Simulation summary

formula, case, theory, remark, result
clean amorphous InGaZnO₄, surface Ga atom (bonded to 4 O; 1.2 Å below the surface's top heavy atom; one of 4 alike), r2SCAN ΔSCF on r2SCAN+rVV10 geometries, "its lab check passed, but had no case like this; one small patch, and a learned potential made the glass", core-level Ga 2p3/2 binding-energy shift (relative to the substrate's own line) 0.16 eV; initial-state part of the Ga 2p3/2 shift (relative to the substrate's own line) -0.13 eV; final-state (screening) part of the Ga 2p3/2 shift (relative to the substrate's own line) 0.29 eV
GaN in the P63mc structure containing 9.2×10²⁰ tin impurities per cubic centimeter on 2.08% of the gallium lattice positions, "non-SOC calculation, ordered array of neutral impurities, host at its undoped r2SCAN lattice constants", TASK on r2SCAN geometries, the same calculation in HSE06 missed its lab check, rise of the absorption edge (undoped host with as many electrons in rigid bands) 1.313 eV; optical effective mass (undoped host with as many electrons in rigid bands) 0.406 m_e; unscreened plasma energy (undoped host with as many electrons in rigid bands) 1.76 eV
amorphous Ga-Zn-O with Ga:Zn = 1:5, "Zn atom (neighbours O at 1.90, 1.90, 2.09 and 2.13 Å; nearest metal Ga at 2.74 Å; 2.23 Å from the defect) at an O vacancy (charge +1; the missing O was bonded to 1 Ga and 3 Zn; nearest metals Ga at 1.5 Å, Zn at 1.9 Å, Zn at 2.2 Å, Zn at 2.3 Å and Zn at 3.4 Å)", r2SCAN, not checked against measurements; a learned potential made the glass; the isotropic part lacks core polarization; this form is never the stable one in HSE06, isotropic ⁶⁷Zn hyperfine coupling -11.5 MHz; principal ⁶⁷Zn hyperfine value (smallest in size) -9.3 MHz; principal ⁶⁷Zn hyperfine value (middle in size) -11.4 MHz; principal ⁶⁷Zn hyperfine value (largest in size) -13.9 MHz
clean Si(100)-p(2×2) surface with asymmetric dimers, "Cl atom (bonded to Ta; Cl-Ta 2.25 Å; one of 2 alike) of intact adsorbed TaCl5, adsorbed at an areal density of 0.85/nm²", r2SCAN+rVV10, "partly dissociated, with a bond stretched by over 18%; at best metastable, as a reacted form is lower", height above the adsorbate-free surface's top heavy atom 2.6 Å